Crystal & Space group & Case & Functional & Remark & Result \\
\hline
NiCo2Si6 & P-3m1, #164 & (10-10) surface plane, d_slab = 9.9 Å & MACE-MPA-0 (machine-learned potential) & - & surface energy σ 1.64 J/m^2 \\
Sn3SeTe2 & P-3m1 & (10-10) surface, 3.8 Å film & PBE & doubtful: it includes the strain energy of another functional's geometry & surface energy σ 0.43 J/m^2 \\
NiCo2Fe3 & P4/mmm, #123 & neutral cobalt on the nickel site (Co(Ni)), calculated in a cell of 24 atoms & PBEsol & - & electronic density of states near the Fermi level (within about 0.4 eV) 0.920 states/eV per atom; spin polarisation near the Fermi level -64.46 %; total spin moment ms of the cell 50.01 μB; max. atomic spin moment ms 2.730 μB \\
SnFe3 & Fm-3m, #225 & (110) surface plane, d_slab = 8.4 Å & MACE-MPA-0 (machine-learned potential) & - & surface energy σ 1.41 J/m^2 \\
Hf3S4Se2 & C2/m, #12 & isolated sheet, 1 layer thick & HSE06@PBE & - & ionization potential 6.32 eV \\
Mg2SrN2 & P-3m1, #164 & (11-20) surface plane, d_slab = 3.6 Å & HSE06 & - & theoretical energy band gap 1.27 eV \\
CoCdC2O6 & R-3, #148 & - & PET-OMat-S (machine-learned potential) & - & compression modulus 102 GPa \\
MoNb & Cmmm, #65 & (010) surface plane, d_slab = 9.2 Å & AM05 & doubtful: it includes the strain energy of another functional's geometry & surface energy σ 2.81 J/m^2 \\
NbTaTi2O8 & C222, #21 & - & PBE & - & formation energy per atom -2.83 eV atom⁻¹ \\
2H-molybdenum ditelluride & P63/mmc, #194 & neutral molybdenum on the tellurium site (Mo(Te)), biaxially strained by +1% in the (0001) plane, supercell of 24 atoms, molybdenum-rich & r2SCAN+rVV10 & doubtful: it includes the strain energy of another functional's geometry & energy of formation 4.00 eV \\
CoPtSi2 & P21 & - & PBEsol & - & lattice parameter a 4.547 Å; cell length b 4.640 Å; cell length c 4.716 Å; crystal density 10.36 g/cm³; mean NN distance 2.352 Å; angle β between the conventional lattice vectors a and c 91.44 deg \\
ZrTiSeSO4 & - & sheet & LDA & - & theoretical energy band gap 0.60 eV \\